ZnC2S4 (No. 14) (-1% [001] uniaxial strain) was studied in r2SCAN+D3(BJ), where its energy difference ΔE with respect to the unstrained lattice equals 0.182 meV per atom and its uniaxial normal stress (compression negative) equals -0.293 GPa.
Within DFT-r2SCAN, rhodochrosite (MnCO3) (R-3c) (-1.5% biaxial strain in the (10-10) plane, other dimensions held) is found to have a maximum atom-resolved spin moment of 4.546 Bohr magnetons, an energy difference ΔE with respect to the unstrained lattice of 3.971 meV per atom and a half-trace of the in-plane stress tensor (compression negative) of -4.096 GPa. As measured, unstrained MnCO3 (calcite, R-3c) has an ordered moment of 5 μB (for Mn).
SnHfPb2O6 (No. 123) was studied in DFT-PBE, where its enthalpy of formation equals -1.94 eV/atom.
rock-salt GaAs (Fm-3m) was studied in DFT (LDA), where its density of states within about 0.2 eV of the Fermi energy equals 0.580 states/eV per atom and its average Fermi velocity equals 9.454 10⁵ m/s.
Within DFT-PBE, SiGe (No. 164) is found to have a volume per atom of 22.0 Å3/atom.
Within DFT-PBE, Hf3Se2Te4 (No. 156) is found to have a density of states within about 0.2 eV of the Fermi energy of 0.244 states/eV per atom.
Al4InBN6 (No. 156) was studied in PET-OMat-S (machine-learned potential), where its volume per atom equals 10.7 Å3/atom.
Within PET-OMat-S (machine-learned potential), WTaSi2C4 (No. 156) is found to have a bulk modulus K of 208 GPa.
WNb (P21/m) was studied in MACE-MPA-0 (machine-learned potential), where its volume per atom equals 17.0 Å3/atom.
BiBe2Cl (No. 156) was studied in LDA (VWN), where its theoretical electronic band gap equals 0.00 eV.
carbon dioxide (No. 15) was studied in optB88-vdW, where its conduction-band effective mass equals 2.33 m₀.
GaInNSb (No. 26) (+2% [001] uniaxial strain) was studied in r2SCAN+SOC, where its density of states within about 0.2 eV of the Fermi energy equals 0.097 states/eV per atom and its uniaxial normal stress (compression negative) equals 2.620 GPa.